Task: estimate the ωB97M-V/C-PCM//B3LYP-D4 result for Cl⁻-mediated splitting of Ti(OH)3-OTi(OH)3 (TiO2 model cluster) at its Ti–O bond under aqueous conditions (1 M etchant, 3 extra explicit solvent waters, competing path to the lowest found, bond from metal to incoming group forms first) (remark: this method missed its lab check; the metal has fewer neighbors than in many solids, so may react far more easily than its film; the metal may hold too few waters; ωB97M-V's barriers on metals are below measured ones; forms with a further bridge, which can be much lower, were left out).
Answer: Gibbs free energy of activation ΔG‡ at 25 °C for the greatest climb from the reactants or any previously reached minimum 59.2 kJ mol⁻¹

Q: What does r2SCAN-D4/SMD//B3LYP-D4 give for the attack of H3PO4(aq) that breaks the Si–N bond of Si(NHSiH3)F2-NHSiH3 (a cluster representing silicon nitride) (3 extra explicit H2O, [etchant] = 1 M, associative alternative to the lowest pathway found) (remark: this method missed its lab check; ωB97M-V's Si-N barriers are far below those from measured etch rates)?
A: The Gibbs free energy of activation ΔG‡ at 25 °C for the greatest climb from the reactants or any previously reached minimum is 29.1 kJ mol⁻¹.

Q: What does LC-ωPBE-D3(BJ)/SMD//B3LYP-D4 give for the aqueous Si(OH)3-Cl + F⁻ reaction (Si–Cl scission) (3 additional explicit water molecules, 1 M etchant, direct pathway without an adduct, not the lowest path found) (remark: this method missed its lab check)?
A: The Gibbs free energy of activation ΔG‡ at 25 °C for the greatest climb from the reactants or any previously reached minimum is 39.2 kJ mol⁻¹.

Task: estimate the r2SCAN-D4/SMD//B3LYP-D4 result for the aqueous cleavage of the Si-O bond of Si(CH3)-O at a corner of the cage Si4O6, whose other corners bear H (a cluster model of a low-k organosilicate) by water (helped by H3PO4) (3 further explicit waters, etchant at 1 mol/L, direct path with no adduct) (remark: this method missed its lab check).
Answer: Gibbs free energy of activation ΔG‡ at 25 °C for the greatest climb from the reactants or any previously reached minimum 67.3 kJ mol⁻¹ and log10 of the Eyring rate constant per bond (s⁻¹) at 25 °C and 1 M etchant 1.0

Q: What does r2SCAN-D4/SMD//B3LYP-D4 give for the aqueous cleavage of the Si-C bond of Si(OH)3-CH2SiH3 (a cluster model of SiC or SiCO) by water (4 further explicit waters, in pure water, associative path) (remark: this method missed its lab check)?
A: The Gibbs free energy of activation ΔG‡ at 25 °C for the greatest climb from the reactants or any previously reached minimum is 163.7 kJ mol⁻¹ and the log10 k (Eyring, per bond, k in s⁻¹, 25 °C, pure water) is -15.9.

Q: What does PBE0-D3(BJ)/SMD//B3LYP-D4 give for the aqueous cleavage of the Ge-O bond of Ge(OH)3-OGeH3 (a cluster model of GeO2) by water (3 further explicit waters, in pure water, associative path) (remark: this method missed its lab check)?
A: The Gibbs free energy of activation ΔG‡ at 25 °C for the greatest climb from the reactants or any previously reached minimum is 61.9 kJ mol⁻¹ and the log10 k (Eyring, per bond, k in s⁻¹, 25 °C, pure water) is 1.9.

Task: estimate the LC-ωPBE-D3(BJ)/SMD//B3LYP-D4 result for the H2PO4⁻-assisted reaction Si(OSiH3)2(OH)-OSiH3 + H2O (aq, Si-O cleavage, SiO2 cluster model) (3 extra explicit H2O, [etchant] = 1 M, associative alternative to the lowest pathway found) (remark: this method missed its lab check).
Answer: Gibbs free energy of activation ΔG‡ at 25 °C for the greatest climb from the reactants or any previously reached minimum 61.8 kJ mol⁻¹

Task: estimate the r2SCAN-D4/SMD//B3LYP-D4 result for aqueous-phase Si–Ge bond scission in the SiGe model cluster SiH2(GeH3)-GeH3 by H2O with the assistance of F⁻ (3 extra explicit H2O, [etchant] = 1 M, associative alternative to the lowest pathway found) (remark: this method missed its lab check; rough, as a constrained structure stands in for a saddle; ωB97M-V's barriers for Ge and SiGe are far above those from measured etch rates).
Answer: Gibbs free energy of activation ΔG‡ at 25 °C for the greatest climb from the reactants or any previously reached minimum 94.2 kJ mol⁻¹

Q: What does PBE0-D3(BJ)/SMD//B3LYP-D4 give for the aqueous cleavage of the Sb-O bond of Sb(OH)2-OSb(OH)2 (a cluster model of the native oxide of a III-V compound of Sb) by OH⁻ (3 further explicit waters, etchant at 1 mol/L, associative path) (remark: this method missed its lab check)?
A: The Gibbs free energy of activation ΔG‡ at 25 °C for the greatest climb from the reactants or any previously reached minimum is 22.2 kJ mol⁻¹ and the log10 of the Eyring rate constant per bond (s⁻¹) at 25 °C and 1 M etchant is 8.9.

Task: estimate the ωB97M-V/C-PCM//B3LYP-D4 result for the aqueous cleavage of the Si-C bond of SiF3-CH3 (a cluster model of a low-k organosilicate) by two HF (3 further explicit waters, etchant at 1 mol/L, its parts already together, associative path) (remark: this method missed its lab check).
Answer: Gibbs free energy of activation ΔG‡ at 25 °C for the greatest climb from the reactants or any previously reached minimum 154.6 kJ mol⁻¹ and log₁₀(k_TST/s⁻¹) per bond (25 °C, [preassociated etchant] = 1 M) -14.3

Q: What does LC-ωPBE-D3(BJ)/SMD//B3LYP-D4 give for Si–N bond cleavage in Si(NH2)3-N(CH3)SiH3 (a cluster model of SiCN) by H3PO4 in aqueous solution (3 extra explicit H2O, [etchant] = 1 M, associative alternative to the lowest pathway found) (remark: this method missed its lab check; ωB97M-V's Si-N barriers are far below those from measured etch rates)?
A: The Gibbs free energy of activation ΔG‡ at 25 °C for the greatest climb from the reactants or any previously reached minimum is 28.7 kJ mol⁻¹.

Task: estimate the ωB97M-V/SMD//B3LYP-D4 result for the aqueous cleavage of the Ge-Ge bond of Ge(GeH3)(OH)2-GeH3 (a cluster model of germanium) by HF with HCl (associative alternative to the most favorable pathway found, 1 M etchant as a preformed complex, 3 added explicit waters) (remark: this method missed its lab check; ωB97M-V's barriers for Ge and SiGe are far above those from measured etch rates).
Answer: Gibbs free energy of activation ΔG‡ at 25 °C for the greatest climb from the reactants or any previously reached minimum 141.6 kJ mol⁻¹

Q: What does r2SCAN-D4/SMD//B3LYP-D4 give for Si-N bond breaking in silicon nitride (modeled by the cluster Si(NHSiH3)2(OH)-NHSiH3) by an aqueous F⁻/NH4⁺ etchant (1 M pre-complexed etchant, +3 explicit H2O, associative route) (remark: this method missed its lab check; a lower path may exist; ωB97M-V's Si-N barriers are far below those from measured etch rates)?
A: The Gibbs free energy of activation ΔG‡ at 25 °C for the greatest climb from the reactants or any previously reached minimum is 77.3 kJ mol⁻¹ and the log₁₀(k_TST/s⁻¹) per bond (25 °C, [preassociated etchant] = 1 M) is -0.7.

Task: estimate the r2SCAN-D4/SMD//B3LYP-D4 result for the aqueous Si etch reaction in which water assisted by NH2(CH2)2NH2 splits the Si-Si bond of the model cluster SiH(SiH3)2-SiH3 (3 extra explicit H2O, [etchant] = 1 M, associative pathway) (remark: this method missed its lab check).
Answer: Gibbs free energy of activation ΔG‡ at 25 °C for the greatest climb from the reactants or any previously reached minimum 70.8 kJ mol⁻¹ and log10 of the Eyring rate constant per bond (s⁻¹) at 25 °C and 1 M etchant 0.4

Task: estimate the ωB97M-V/C-PCM//B3LYP-D4 result for F⁻-induced Si–N bond scission in Si(OH)3-NHSiH3 (a cluster representing silicon nitride) in water (no further explicit waters, etchant at 1 mol/L, an alternative to the lowest path found, associative path) (remark: this method missed its lab check; with so few waters the separated reactants lie too high, so the etchant seems too reactive; ωB97M-V's Si-N barriers are far below those from measured etch rates).
Answer: Gibbs free energy of activation ΔG‡ at 25 °C for the greatest climb from the reactants or any previously reached minimum 115.4 kJ mol⁻¹

Q: What does LC-ωPBE-D3(BJ)/SMD//B3LYP-D4 give for Si-C bond breaking in the Si(OH)3-CH2CH2SiH3 model cluster for SiC or SiCO (etchant: HF, solvent: water) (3 extra explicit H2O, [etchant] = 1 M, associative pathway) (remark: this method missed its lab check)?
A: The Gibbs free energy of activation ΔG‡ at 25 °C for the greatest climb from the reactants or any previously reached minimum is 166.9 kJ mol⁻¹ and the log10 of the Eyring rate constant per bond (s⁻¹) at 25 °C and 1 M etchant is -16.4.

Task: estimate the LC-ωPBE-D3(BJ)/SMD//B3LYP-D4 result for the aqueous cleavage of the Ge-Ge bond of GeH2(GeH3)-GeH3 (a cluster model of germanium) by F⁻ (3 further explicit waters, etchant at 1 mol/L, direct path with no adduct) (remark: this method missed its lab check; ωB97M-V's barriers for Ge and SiGe are far above those from measured etch rates).
Answer: Gibbs free energy of activation ΔG‡ at 25 °C for the greatest climb from the reactants or any previously reached minimum 171.6 kJ mol⁻¹ and log10 of the Eyring rate constant per bond (s⁻¹) at 25 °C and 1 M etchant -17.3

Q: What does ωB97M-V/SMD//B3LYP-D4 give for HF2⁻-induced splitting of GeF3-OGe(OH)3 (GeO2 model cluster) at its Ge–O bond under aqueous conditions (3 extra explicit H2O, [etchant] = 1 M, associative pathway) (remark: this method missed its lab check)?
A: The ΔG‡(25 °C, largest rise from reactants or any earlier minimum, incl. off-path) is 48.0 kJ mol⁻¹ and the log10 of the Eyring rate constant per bond (s⁻¹) at 25 °C and 1 M etchant is 4.4.

Task: estimate the LC-ωPBE-D3(BJ)/SMD//B3LYP-D4 result for aqueous-phase B–F bond cleavage in [B(OH)2F-F]⁻ by H2O with assistance from HF (3 additional explicit water molecules, 1 M etchant, dissociative pathway) (remark: this method missed its lab check).
Answer: Gibbs free energy of activation ΔG‡ at 25 °C for the greatest climb from the reactants or any previously reached minimum 70.0 kJ mol⁻¹ and log10 of the Eyring rate constant per bond (s⁻¹) at 25 °C and 1 M etchant 0.5

Task: estimate the ωB97M-V/SMD//B3LYP-D4 result for the reaction of F⁻(aq) with the low-k SiOCH model cluster Si(CH3)3-OH that breaks the Si–O bond (3 extra explicit H2O, [etchant] = 1 M, associative pathway) (remark: this method missed its lab check).
Answer: Gibbs free energy of activation ΔG‡ at 25 °C for the greatest climb from the reactants or any previously reached minimum 96.4 kJ mol⁻¹, log10 of the Eyring rate constant per bond (s⁻¹) at 25 °C and 1 M etchant -4.1 and log_10 of the per-bond second-order Eyring rate constant (M⁻¹ s⁻¹) at 25 °C in the dilute limit -4.1

Task: estimate the r2SCAN-D4/SMD//B3LYP-D4 result for the aqueous cleavage of the Si-N bond of Si(OPO(OH)2)(OH)2-NHSiH3 (a cluster model of nitride in phosphoric acid) by HF with H3O⁺ (1 M pre-complexed etchant, +3 explicit H2O, associative route) (remark: this method missed its lab check; ωB97M-V's Si-N barriers are far below those from measured etch rates).
Answer: Gibbs free energy of activation ΔG‡ at 25 °C for the greatest climb from the reactants or any previously reached minimum 14.9 kJ mol⁻¹ and log₁₀(k_TST/s⁻¹) per bond (25 °C, [preassociated etchant] = 1 M) 10.2

Task: estimate the ωB97M-V/C-PCM//B3LYP-D4 result for the aqueous cleavage of the Si-O bond of SiH(OH)2-OSiH3 (a cluster model of hydrogen silsesquioxane) by HF (3 further explicit waters, etchant at 1 mol/L, associative path) (remark: this method missed its lab check).
Answer: Gibbs free energy of activation ΔG‡ at 25 °C for the greatest climb from the reactants or any previously reached minimum 60.2 kJ mol⁻¹ and log10 of the Eyring rate constant per bond (s⁻¹) at 25 °C and 1 M etchant 2.2

Q: What does PBE0-D3(BJ)/SMD//B3LYP-D4 give for the aqueous cleavage of the Si-O bond of Si(OH)3-OAl(OH)3⁻ (a cluster model of a silicate of Al) by OH⁻ (3 extra explicit H2O, [etchant] = 1 M, associative pathway) (remark: this method missed its lab check; continuum solvation is poor at so high a charge; the metal has fewer neighbors than in many solids, so may react far more easily than its film; the metal may hold too few waters; forms with a further bridge, which can be much lower, were left out)?
A: The Gibbs free energy of activation ΔG‡ at 25 °C for the greatest climb from the reactants or any previously reached minimum is 77.4 kJ mol⁻¹ and the log10 of the Eyring rate constant per bond (s⁻¹) at 25 °C and 1 M etchant is -0.8.

Q: What does PBE0-D3(BJ)/SMD//B3LYP-D4 give for Si–O bond cleavage in SiF3-OSi(OH)3 (a cluster model of SiO2) by H3PO4 in aqueous solution (3 extra explicit H2O, [etchant] = 1 M, associative alternative to the lowest pathway found) (remark: this method missed its lab check)?
A: The Gibbs free energy of activation ΔG‡ at 25 °C for the greatest climb from the reactants or any previously reached minimum is 60.2 kJ mol⁻¹.